| Formula | Symmetry | System | Theory | Remark | Result | lab value |
|---|---|---|---|---|---|---|
| CoSn4 | P4/nbm | +1% equibiaxial strain in (001) | PBEsol | doubtful | electronic density of states near the Fermi level (within about 0.2 eV) 0.436 states/eV per atom; elastic strain energy 2.499 meV atom⁻¹ | - |
| VW3S4Te4 | Pm | - | rev-vdW-DF2 | - | E_form -0.5 eV/atom | - |
| HfCuGeSi | P4/nmm | - | MACE-MPA-0 (machine-learned potential) | without LO-TO splitting | top zone-centre optical mode 313 cm^-1 | - |
| AsOF | P2_1 | +1% equibiaxial strain in (010) | rev-vdW-DF2 | - | volume per atom 17 Å³/atom | - |
| Cs4Cu2PBi | Amm2 | - | MACE-MPA-0 (machine-learned potential) | - | Voigt–Reuss–Hill shear modulus 5.77 GPa; Young's modulus (Voigt–Reuss–Hill average) 15.34 GPa; ν (Hill average) 0.329; isotropic aggregate VP 2.161 km s⁻¹; transverse elastic wave velocity in the polycrystal 1.092 km s⁻¹; Debye temperature derived from elastic moduli 107.9 K | - |
| CsRb3Pd2H8 | P-4 | - | HSEsol | - | calculated minimum direct band gap 4.234 eV | - |
| Ti (titanium) | Cccm | - | HSE06 | - | calculated band gap Eg 0.0 eV | Ti (P63/mmc): band gap = 0 eV (a metal, no gap) |
| Fe2Ir3 | C2/m | spins parallel | r2SCAN | - | net magnetization 1.3 μB per atom | - |
| NbFeIrNi | Pmmm | moments aligned in the same direction | PBEsol | - | unit cell dimension a 3.691 Å; unit-cell edge length b 3.722 Å; lattice constant c 3.779 Å; ρ 12.79 g/cc; average nearest-neighbor distance 2.621 Å | - |
| Hg2Zn5O7 | I-4m2 | - | r2SCAN | - | E_form -1.2 eV/atom | - |
| Ba2Pt2Pd2Sb3 | I-4m2 | - | LDA | doubtful: it includes the strain energy of another functional's geometry | E_form -0.7 eV/atom | - |
| NbCu3Al8 | C222 | at 12 GPa | HSE06 | - | electronic density of states near the Fermi level (within about 0.4 eV) 0.224 states/eV per atom | - |